DFT results

According to DD-RSH-CAM, interstitial Pt in In4AsP3 in P-43m (an ordered alloy) (remark: a lower state may be missing; this method missed its lab check on levels) has an emission FWHM at 300 K for electron capture in charge state +1 of 0.25 eV.

At the PBEsol on r²SCAN geometries level, substitutional Sb on the Ta site in amorphous Ru37Ta37N26 (avg. over sites) (remark: not checked against measurements; a learned potential made the glass; some hops differ from the host atom's; some hops end in hardly any well; only 2 sites gave a value; sites were chosen for an easy hop of the host's atom) shows an activation energy of the vacancy hop relative to that of Ta itself (difference in barriers minus vacancy binding) of -1.18 eV.